rVV10 gives Nb5SeO (#65) (remark: doubtful: the cell and its end members may not have kept one structure) an alloy formation enthalpy from the I4/mmm parent compounds Nb5O2 and Nb5Se2 of 58.46 meV per atom.